Computed values

compound & space group & theory & calculated band gap by G0W0, before the exciton [eV] \\
\hline
In2TeO6 & P321 & G0W0 from r2SCAN, before the exciton & 3.70 \\